[DFT-PBEsol] rubidium gold iodide Rb₃AuI₂ (Immm, no. 71): bulk modulus = 11 GPa
[DFT-PBEsol] HfTiHg intermetallic (P4/nmm, no. 129), on the lattice of HfTiAg (remark: without LO-TO splitting): top optical phonon = 263 cm-1
[DFT-r2SCAN] ordered Al₀.₅In₁.₅O₃ (R3, no. 146): mean electron mass = 0.24 m_e
[r²SCAN+D3(BJ)-ATM] Fr5CuO2Po (P4/mmm): volume = 40.2 Å³/atom
[DFT-r2SCAN] zircon-type lutetium orthoarsenate: shear modulus (Hill average) = 69.78 GPa, Young's modulus (Hill average) = 181.9 GPa, elastic constant C11 = 276.2 GPa, elastic constant C12 = 48.62 GPa, elastic constant C13 = 104.0 GPa, elastic constant C33 = 352.7 GPa
[WC] Ti₃Ag intermetallic (Pm3̄n, no. 223), -1% biaxial strain in the (001) plane: density of states within about 0.2 eV of the Fermi level = 1.233 states/eV per atom
[TM] In₂CH₂ (P3̄m1, no. 164) (remark: doubtful): hole mass (harmonic mean over directions) = 0.254 m_e
[DFT-PBEsol] ordered Sn₀.₂₅Si₀.₇₅ (P3m1, no. 156), -3% uniaxial strain along [0001]: energy relative to the unstrained cell = 10.69 meV/atom, uniaxial stress, positive in tension = -4.930 GPa